Sc2InSe(11-20) surface (R-3m, #166), film thickness 5.4 Å; mBEEF; work function: 3.40 eV
TaNbMo4P6 (P-6m2, #187), neutral Mo-on-Nb antisite, 48-atom simulation cell, with respect to the elemental phases; SOGGA (remark: doubtful: it includes the strain energy of another functional's geometry); formation energy: 0.72 eV
MgFe3O4 (Pm-3m); LAK (remark: doubtful: it includes the strain energy of another functional's geometry); formation energy: -1.72 eV/atom
CsAgCdTe2(100) surface (I-4m2, #119), film thickness 6.8 Å; r²SCAN; surface energy: 0.35 J/m2
ZrTa2NbN4 (P-6m2, #187), neutral H interstitial, 32-atom simulation cell, with respect to the elemental phases; MS-B86bl (remark: doubtful: it includes the strain energy of another functional's geometry); formation energy: 0.87 eV
ScPd2Zn3 (P6/mmm, #191); HSE; density of states within about 0.4 eV of the Fermi level: 0.458 states/eV per atom; shear modulus (Hill average): 43.48 GPa; Young's modulus (Hill average): 115.9 GPa; elastic constant C11: 162.0 GPa; elastic constant C12: 87.36 GPa; elastic constant C13: 80.24 GPa
La2Cr2CSi2(100) surface (I4/mmm, #139), film thickness 6.0 Å; GGA-PBEsol (remark: doubtful); density of states within about 0.2 eV of the Fermi level: 0.869 states/eV per atom
Rb2MgHF3(100) surface (Immm, #71), film thickness 10.1 Å; r²SCAN; ionization energy: 4.79 eV
chalcopyrite AgInSe2 (I-42d), S substituting for Se, 1 in 20; HISS; calculated widest gap near the Fermi level: 1.482 eV; calculated gap between filled and empty levels: 1.482 eV; vs experiment: undoped AgInSe2 (chalcopyrite, I-42d): band gap = 1.2 eV (298 K)
V2PdCu (P4/mmm, #123), Ag-on-Cu substitution, 1 out of 8; GGA-PBEsol; density of states within about 0.4 eV of the Fermi level: 1.024 states/eV per atom
NiCuSb2(10-10) surface (P-3m1, #164), film thickness 3.5 Å; r²SCAN; mean distance to the nearest neighbour: 2.534 Å; distance between the film's outermost nuclei: 1.939 Å; shortest distance between two atoms: 2.527 Å
Ca2PdH4 (I4/mmm, #139); vdW-DF-cx; hole mass (harmonic mean over directions): 0.961 m_e